DFT results

Calculations on an O atom (neighbours Zn at 2.02 Å (which has 4 O), In at 2.12 Å (5 O), In at 2.16 Å (5 O), Zn at 2.26 Å (4 O); 1.61 Å from the defect) at an O vacancy (charge +2; the missing O was bonded to 2 In and 2 Zn; nearest metals Zn at 2.1 Å, Zn at 2.2 Å, In at 2.3 Å, In at 2.8 Å and In at 3.3 Å) in a-InZnO (In:Zn = 1:1) with r2SCAN with a full core hole (remark: such values missed their lab check; a learned potential made the glass) yield an O K-edge NEXAFS onset shift referenced to the same atom without the defect of 0.12 eV and a shift in the center of gravity of the O K-edge absorption relative to the same atom without the defect of -0.30 eV.
Calculations on an O atom (of a hydroxyl; neighbours Zn at 2.06 Å (which has 4 O), In at 2.23 Å (6 O), In at 2.28 Å (5 O); H at 0.982 Å; 0.98 Å from the defect) at interstitial H (charge +1; as a hydroxyl; nearest metals In at 2.4 Å, Zn at 2.5 Å, In at 2.6 Å, Zn at 2.9 Å and In at 3.2 Å) in a-InZnO (In:Zn = 5:1) with r2SCAN with a full core hole (remark: such values missed their lab check; a learned potential made the glass) yield an O K-edge NEXAFS onset shift referenced to the same atom without the defect of 1.89 eV and a shift in the center of gravity of the O K-edge absorption relative to the same atom without the defect of 0.86 eV.
With LAK with a full core hole on r2SCAN geometries, we obtain for an O atom (of a hydroxyl; neighbours Ga at 2.08 Å (which has 5 O), Ga at 2.10 Å (5 O), Ga at 2.14 Å (5 O); H at 0.970 Å; 0.97 Å from the defect) at interstitial H (charge +1; as a hydroxyl; nearest metals Ga at 2.5 Å, Ga at 2.5 Å, Zn at 2.5 Å, Zn at 2.5 Å and Ga at 2.6 Å) in a-GaZnO (Ga:Zn = 5:1) (remark: such values missed their lab check; a learned potential made the glass; includes a lasting rearrangement of the glass) an O K-edge NEXAFS onset shift referenced to the same atom without the defect of 1.75 eV and a shift in the center of gravity of the O K-edge absorption relative to the same atom without the defect of 0.90 eV.
Calculations on an O atom (neighbours In at 2.01 Å (which has 5 O), In at 2.11 Å (5 O), In at 2.19 Å (5 O); 2.63 Å from the defect) at an O vacancy (charge +2; the missing O was bonded to 3 In and 1 Ga; nearest metals In at 2.3 Å, In at 2.4 Å, Ga at 2.4 Å, In at 2.5 Å and Ga at 3.7 Å) in amorphous InGaZnO_x (In/Ga/Zn molar ratio 3/2/1) with r2SCAN with a full core hole (remark: such values missed their lab check; a learned potential made the glass) yield an O K-edge NEXAFS onset shift referenced to the same atom without the defect of -1.42 eV and a shift in the center of gravity of the O K-edge absorption relative to the same atom without the defect of -0.15 eV.
With r2SCAN with a full core hole, we obtain for an O atom (of a hydroxyl; neighbours Zn at 2.02 Å (which has 4 O), Zn at 2.13 Å (5 O), In at 2.24 Å (6 O); H at 0.982 Å; 0.98 Å from the defect) at interstitial H (charge +1; as a hydroxyl; nearest metals Zn at 2.3 Å, In at 2.6 Å, In at 2.6 Å, Zn at 2.6 Å and In at 2.9 Å) in a-InZnO (In:Zn = 2:1) (remark: such values missed their lab check; a learned potential made the glass) an O K-edge NEXAFS onset shift referenced to the same atom without the defect of 2.33 eV and a shift in the center of gravity of the O K-edge absorption relative to the same atom without the defect of 0.92 eV.
Calculations on an O atom (neighbours Ga at 1.84 Å (which has 4 O), In at 2.02 Å (6 O), In at 2.10 Å (6 O); 2.98 Å from the defect) at an O vacancy (charge 0; the missing O was bonded to 2 Ga and 1 Zn; nearest metals Ga at 1.5 Å, Ga at 1.7 Å, Zn at 2.1 Å, Ga at 3.2 Å and In at 3.5 Å) in amorphous In-Ga-Zn oxide (In:Ga:Zn = 10:1:1) with r2SCAN with a full core hole (remark: such values missed their lab check; a learned potential made the glass; it may ionize in a larger cell) yield an O K-edge NEXAFS onset shift referenced to the same atom without the defect of -0.41 eV and a shift in the center of gravity of the O K-edge absorption relative to the same atom without the defect of 0.41 eV.
With LAK with a full core hole on r2SCAN geometries, we obtain for an O atom (of a hydroxyl; neighbours Ga at 1.90 Å (which has 5 O), In at 2.08 Å (5 O); H at 0.987 Å; 0.99 Å from the defect) at interstitial H (charge +1; as a hydroxyl; nearest metals Ga at 2.5 Å, In at 2.7 Å, In at 2.8 Å, Ga at 3.1 Å and In at 3.1 Å) in a-InGaO (In:Ga = 2:1) (remark: such values missed their lab check; a learned potential made the glass; includes a lasting rearrangement of the glass) an O K-edge NEXAFS onset shift referenced to the same atom without the defect of 1.80 eV and a shift in the center of gravity of the O K-edge absorption relative to the same atom without the defect of 1.12 eV.
Calculations on an O atom (neighbours Ga at 1.91 Å (which has 3 O), Zn at 1.94 Å (4 O), Zn at 2.11 Å (4 O), Zn at 2.13 Å (4 O); 2.37 Å from the defect) at an O vacancy (charge 0; the missing O was bonded to 2 Ga and 1 Zn; nearest metals Ga at 1.4 Å, Ga at 1.5 Å, Zn at 2.1 Å, Zn at 3.1 Å and Ga at 3.1 Å) in a-GaZnO (Ga:Zn = 2:1) with r2SCAN with half a core hole (remark: such values missed their lab check; a learned potential made the glass) yield an O K-edge NEXAFS onset shift referenced to the same atom without the defect of -0.50 eV and a shift in the center of gravity of the O K-edge absorption relative to the same atom without the defect of -0.19 eV.
Calculations on an O atom (neighbours Ga at 1.91 Å (which has 4 O), Zn at 1.96 Å (4 O), In at 2.24 Å (6 O), In at 2.33 Å (6 O); 2.3 Å from the defect) at an O vacancy (charge +2; the missing O was bonded to 1 In and 2 Ga; nearest metals In at 2.0 Å, Ga at 2.6 Å, Ga at 2.7 Å, Zn at 3.1 Å and Zn at 3.3 Å) in amorphous In-Ga-Zn oxide (In:Ga:Zn = 2:1:1) with r2SCAN with half a core hole (remark: such values missed their lab check; a learned potential made the glass) yield an O K-edge NEXAFS onset shift referenced to the same atom without the defect of -0.97 eV and a shift in the center of gravity of the O K-edge absorption relative to the same atom without the defect of -0.32 eV.
With LAK with a full core hole on r2SCAN geometries, we obtain for an O atom (neighbours Zn at 1.96 Å (which has 4 O), Zn at 2.09 Å (4 O), Zn at 2.10 Å (4 O), In at 2.21 Å (5 O); 3.03 Å from the defect) at an O vacancy (charge +2; the missing O was bonded to 4 Zn; nearest metals Zn at 2.0 Å, Zn at 2.4 Å, Zn at 2.8 Å, Zn at 2.8 Å and Zn at 3.1 Å) in a-InZnO (In:Zn = 1:2) (remark: such values missed their lab check; a learned potential made the glass; includes a lasting rearrangement of the glass) an O K-edge NEXAFS onset shift referenced to the same atom without the defect of 0.28 eV and a shift in the center of gravity of the O K-edge absorption relative to the same atom without the defect of -0.17 eV.
Calculations on an O atom (of a hydroxyl; neighbours Zn at 2.01 Å (which has 4 O), Zn at 2.03 Å (4 O), In at 2.19 Å (6 O); H at 1.004 Å; 1.0 Å from the defect) at interstitial H (charge +1; as a hydroxyl; nearest metals Zn at 2.4 Å, Zn at 2.4 Å, In at 2.6 Å, Zn at 2.7 Å and In at 2.9 Å) in a-InGaZnO$_{4}$ cooled at a rate of 3 × 10¹² K/s with r2SCAN with a full core hole (remark: such values missed their lab check; a learned potential made the glass) yield an O K-edge NEXAFS onset shift referenced to the same atom without the defect of 1.46 eV and a shift in the center of gravity of the O K-edge absorption relative to the same atom without the defect of 0.88 eV.
Calculations on an O atom (of a hydroxyl; neighbours Zn at 2.07 Å (which has 5 O), In at 2.23 Å (6 O), In at 2.30 Å (6 O); H at 0.986 Å; 0.99 Å from the defect) at interstitial H (charge +1; as a hydroxyl; nearest metals In at 2.3 Å, Zn at 2.5 Å, In at 2.6 Å, Zn at 3.0 Å and In at 3.1 Å) in amorphous InGaZnO_x (In/Ga/Zn molar ratio 2/1/3) with r2SCAN with half a core hole (remark: such values missed their lab check; a learned potential made the glass) yield an O K-edge NEXAFS onset shift referenced to the same atom without the defect of 2.10 eV and a shift in the center of gravity of the O K-edge absorption relative to the same atom without the defect of 1.64 eV.
With r2SCAN with a full core hole, we obtain for an O atom (of a hydroxyl; neighbours Zn at 1.98 Å (which has 5 O), Zn at 2.05 Å (4 O), In at 2.33 Å (6 O); H at 1.002 Å; 1.0 Å from the defect) at interstitial H (charge +1; as a hydroxyl; nearest metals Zn at 2.2 Å, Zn at 2.4 Å, Zn at 2.5 Å, Ga at 2.5 Å and In at 2.7 Å) in amorphous InGaZnO_x (In/Ga/Zn molar ratio 1/1/2) (remark: such values missed their lab check; a learned potential made the glass) an O K-edge NEXAFS onset shift referenced to the same atom without the defect of 1.79 eV and a shift in the center of gravity of the O K-edge absorption relative to the same atom without the defect of 0.73 eV.
With r2SCAN with half a core hole, we obtain for an O atom (of a hydroxyl; neighbours Ga at 1.90 Å (which has 4 O), Zn at 2.19 Å (4 O), Zn at 2.41 Å (4 O); H at 0.991 Å; 0.99 Å from the defect) at interstitial H (charge +1; as a hydroxyl; nearest metals Zn at 2.4 Å, Ga at 2.5 Å, Zn at 2.6 Å, Zn at 2.6 Å and Zn at 2.8 Å) in a-GaZnO (Ga:Zn = 1:5) (remark: such values missed their lab check; a learned potential made the glass; includes a lasting rearrangement of the glass) an O K-edge NEXAFS onset shift referenced to the same atom without the defect of 1.17 eV and a shift in the center of gravity of the O K-edge absorption relative to the same atom without the defect of 1.37 eV.
With r2SCAN with a full core hole, we obtain for an O atom (neighbours Ga at 1.83 Å (which has 4 O), In at 2.11 Å (5 O), Zn at 2.18 Å (4 O), In at 2.33 Å (6 O); 1.65 Å from the defect) at an O vacancy (charge +2; the missing O was bonded to 1 In, 2 Ga and 1 Zn; nearest metals Zn at 2.2 Å, Ga at 2.3 Å, Ga at 2.4 Å, In at 2.5 Å and Zn at 3.4 Å) in amorphous InGaZnO_x (In/Ga/Zn molar ratio 3/1/2) (remark: such values missed their lab check; a learned potential made the glass) an O K-edge NEXAFS onset shift referenced to the same atom without the defect of 0.34 eV and a shift in the center of gravity of the O K-edge absorption relative to the same atom without the defect of -0.19 eV.
With r2SCAN with half a core hole, we obtain for an O atom (neighbours Ga at 1.84 Å (which has 4 O), Ga at 1.88 Å (4 O), Ga at 1.98 Å (5 O), In at 2.53 Å (6 O); 2.4 Å from the defect) at an O vacancy (charge +2; the missing O was bonded to 1 In, 2 Ga and 1 Zn; nearest metals In at 2.1 Å, Zn at 2.3 Å, Ga at 2.4 Å, Ga at 2.4 Å and In at 2.8 Å) in amorphous InGaZnO_x (In/Ga/Zn molar ratio 1/3/2) (remark: such values missed their lab check; a learned potential made the glass) an O K-edge NEXAFS onset shift referenced to the same atom without the defect of 0.53 eV and a shift in the center of gravity of the O K-edge absorption relative to the same atom without the defect of -0.44 eV.